First-principles data

- Mn<sub>3</sub>Fe (114) (Immm, #71): r2SCAN meta-GGA surface energy 2.17 J/m2
- BaLaCuSe<sub>3</sub> (100) (Pnma, #62): r2SCAN+rVV10 (remark: perhaps lowered by a distortion) surface energy 0.73 J/m2
- Cs2Bi2O5 (Imma), (130) surface: r2SCAN meta-GGA (remark: perhaps lowered by a distortion) surface energy 0.27 J/m2
- Ta<sub>2</sub>CrB<sub>2</sub> (310) (P4/mbm, #127), non-spin-polarized: r2SCAN meta-GGA surface energy 3.93 J/m2